DFT results

With HSE06@PBE, we obtain for BiSbSe3(100) (Pnma, no. 62) (11.6 Å thick film) a computed smallest direct gap of 1.573 eV.
With PBE+D3(BJ), we obtain for TiSnS4 (P2/m, no. 10) a unit-cell parameter a of 5.570 Å, a lattice constant b of 3.521 Å and a lattice parameter c of 6.246 Å.
With rev-vdW-DF2, we obtain for IrPtSi2 (Pmn21) a formation enthalpy of -0.64 eV per atom.
With DFT-r2SCAN, we obtain for a sheet of B3P2N (Cmcm) (2 layers) a CBM depth below vacuum of 4.03 eV.